MPB, on r2SCAN+rVV10 with the gap of HSE06 run on monoclinic Be2 Cd1 Te3 [#9] finished: short-wavelength limit of anomalous group-velocity dispersion in a waveguide = 678 nm
r²SCAN run on (10-10) rhombohedral Re2 Ta1 Ti1 surface [#166] finished: surface energy σ = 3.48 J/m2
r²SCAN run on HfZrRuPtSb2 [Pmm2] finished: magnetization M = 0.00 μB/atom
r2SCAN+rVV10 run on cubic Be2 Cu1 Pt1 [#225] finished: bulk modulus K = 193 GPa
r²SCAN run on (110) monoclinic ordered ZnI2.5Cl0.5 surface [#11] finished: surface energy σ = 0.12 J/m2
r²SCAN run on (010) orthorhombic Al2 Li1 P1 S2 surface [#36] finished: ionization potential = 5.44 eV
r²SCAN run on hexagonal N3 Re4 V1 [#187] finished: heat of formation = -0.40 eV per atom
HSE run on rhombohedral Cu1 Li1 O2 [#166] finished: heat of formation = -1.06 eV per atom
r2SCAN+rVV10 run on tetragonal Ga4 Sn1 Te9 [#75] finished: calculated bandgap = 1.00 eV
r2SCAN+U run on tetragonal Bi1 Fe1 O4 [#109] finished: heat of formation = -1.26 eV per atom
r2SCAN+U run on trigonal Mo2 O6 W1 [#150] finished: bulk modulus K = 192 GPa
vdW-DF-cx run on trigonal As5 Te4 [#164] finished: magnetization M = 0.00 μB/atom
r²SCAN run on trigonal Fe2 Ru1 Te6 [#162], temperature: 300 finished: max. principal κL (300 K, BTE, r2SCAN) = 11.86 W/mK, isotropic average of the lattice thermal conductivity tensor at 300 K without isotopic disorder (phonon Boltzmann equation, r2SCAN meta-GGA) = 11.43 W/mK, four-phonon scattering fraction for heat-carrying modes at 300 K from the Boltzmann transport equation with r2SCAN = 4.7 %, κ-weighted median phonon MFP (r2SCAN, BTE, 300 K) = 73.0 nm, lattice thermal conductivity κa at 300 K from r2SCAN BTE calculations = 10.04 W/mK, lattice thermal conductivity along the b axis at 300 K (BTE, r2SCAN) = 10.04 W/mK
r²SCAN run on monoclinic Ba4 Hg1 Si1 [#11] finished: heat of formation = -0.41 eV per atom
r²SCAN run on Tc5Si3 [I4/mcm], (112) surface finished: surface energy σ = 2.32 J/m2
r²SCAN run on cubic O4 Sn1 W1 [#198] finished: heat of formation = -2.00 eV per atom [lab value: O4 Sn1 W1 (phase not stated): formation enthalpy -1163 kJ/mol (298 K)]
r2SCAN+U run on V2SiO4 [Pnma] (remark: the magnetic order is undecided) finished: magnetization M = 0.00 μB/atom
r2SCAN+rVV10 run on tetragonal Bi1 Sb1 Th1 [#129] finished: ρ = 10.15 g/cc, decomposition energy ΔEd (compound minus competing phases) = -16 meV atom⁻¹, E_coh per atom = 4.74 eV per atom, density of states at the Fermi level = 0.32 per eV per atom
r2SCAN+D4 run on monoclinic O1 S3 Si2 [#5] finished: magnetization M = 0.00 μB/atom
r²SCAN run on Mg4Sc2Zr3N9 [Immm] finished: average volume per atom = 11.3 Å3/atom
r²SCAN run on orthorhombic Ba1 O4 S1 [#62], species: H2O finished: energy liberated on incorporation of H2O = 0.65 eV per molecule, first-step gravimetric H2O capacity = 0.00 %
r²SCAN run on Fe3Ga2Al6 [P-1] finished: ρ = 5.11 g/cc, decomposition energy ΔEd (compound minus competing phases) = 9 meV atom⁻¹, E_coh per atom = 3.94 eV per atom, density of states at the Fermi level = 0.27 per eV per atom
r2SCAN, intrinsic part, bands filled at 300 K run on hexagonal Au2 La1 Zn3 [#191] finished: σSH (r2SCAN, spin ∥ spin current) = 219 ħ/e S/cm, spin-Hall conductivity (SHC) at the r²SCAN level = 485 ħ/e S/cm
r²SCAN run on Nb3W [Fm-3m], (331) surface finished: surface energy σ = 2.68 J/m2